{"formula": "tetragonal Ba₃V₂O₇", "sg": "I4/mmm", "xc": "r²SCAN+U", "heat of formation [eV/atom]": -2.91}
{"formula": "trigonal Sr₃Ti₂TcO₉", "sg": "P3̄m1", "xc": "r²SCAN+U", "compression modulus [GPa]": 189}
{"formula": "triclinic Bi₂B₉S₉", "sg": "P1̄", "xc": "HSE06", "theoretical band gap [eV]": 0.69}
{"formula": "BaCa2LaMnFeNb2O12", "sg": "Cc", "xc": "HSE06", "theoretical direct gap Eg^dir [eV]": 2.21}
{"formula": "tetragonal VPt₂Al₃", "sg": "P4/mmm", "xc": "r2SCAN", "maximum on-site magnetic moment [Bohr magnetons]": 1.20, "μ0M [T]": 0.00, "modulus of the electron spin polarization P(EF) [%]": 0.00, "energy by which FM order is favored over the best competing order [meV per magnetic atom]": -32}
{"formula": "tetragonal MgPtMoO₆", "sg": "I4₁/amd", "xc": "r2SCAN", "density [g/cm3]": 6.34, "formation energy with respect to competing phases [meV atom⁻¹]": 174, "E_coh [eV/atom]": 5.04}
{"formula": "MnZrN2", "sg": "P3m1", "xc": "HSE06", "theoretical band gap [eV]": 2.09}
{"formula": "monoclinic Mg₃Ru₂In₅", "sg": "Pm", "xc": "r2SCAN", "net magnetic moment μ [Bohr magnetons per atom]": 0.00}
{"formula": "monoclinic Sc₂MoN₄", "sg": "P2/c", "xc": "r2SCAN", "net magnetic moment μ [Bohr magnetons per atom]": 0.00}
{"formula": "monoclinic SrLaFe₃O₇", "sg": "P2₁", "xc": "r²SCAN+U", "maximum on-site magnetic moment [Bohr magnetons]": 3.71, "μ0M [T]": 0.00, "energy by which FM order is favored over the best competing order [meV per magnetic atom]": -165}
{"formula": "tetragonal Mg₃MnScN₄", "sg": "I4̄m2", "xc": "r2SCAN", "maximum on-site magnetic moment [Bohr magnetons]": 3.19, "μ0M [T]": 0.00, "energy by which FM order is favored over the best competing order [meV per magnetic atom]": -1}
{"formula": "triclinic NiPtGeO₅", "sg": "P1̄", "xc": "r²SCAN+U", "heat of formation [eV/atom]": -1.29}
{"formula": "rhombohedral Ni₃AuS₄", "sg": "R3̄m", "xc": "r2SCAN", "density [g/cm3]": 6.55, "formation energy with respect to competing phases [meV atom⁻¹]": 21, "E_coh [eV/atom]": 4.05, "total DOS at the Fermi energy [per eV per atom]": 0.37}
{"formula": "hexagonal MoTcP₂", "sg": "P6̄m2", "xc": "the RPA on the bulk modulus (on r²SCAN's orbitals)", "bulk modulus K calculated within the RPA [GPa]": 226}
{"formula": "monoclinic Cs₂Ag₃ZrF₁₂", "sg": "C2", "xc": "HSE06", "theoretical band gap [eV]": 2.65}
{"formula": "monoclinic Ba₂NiRuTe₆", "sg": "P2₁/m", "xc": "r2SCAN", "maximum on-site magnetic moment [Bohr magnetons]": 0.77, "μ0M [T]": 0.00, "modulus of the electron spin polarization P(EF) [%]": 0.00, "energy by which FM order is favored over the best competing order [meV per magnetic atom]": -7}